{"formula": "(101) surface of α-cristobalite SiO2 with a single-silanol density of 4.9 nm⁻²", "case": "C atom (in C6H16NSi; bonded to 2 H, N and C; one of 2 alike) of the adsorbed product of the step O-H* + SiMe3(NEt2) → O-SiMe2(NEt2)* + CH4, coverage 0.61 per nm²", "xc": "PBEsol ΔSCF on r2SCAN+rVV10 geometries", "remark": "its lab check passed, but had no case like this; the product may have lower forms", "C 1s BE (vs. E_vac of the adsorbate-free surface, one-point calibration to experiment) [eV]": 291.15}
{"formula": "Ru(0001)-(2×2) with 0.25 ML of O in hcp sites", "case": "C atom (bonded to 3 H and N; C-N 1.41 Å; one of 2 alike) of intact adsorbed SiMe2(NMe2)2, coverage 0.99 per nm²", "xc": "PBEsol ΔSCF on r2SCAN+rVV10 geometries", "remark": "its lab check passed, but had no case like this", "C 1s BE (vs. E_F, one-point calibration to experiment) [eV]": 285.10}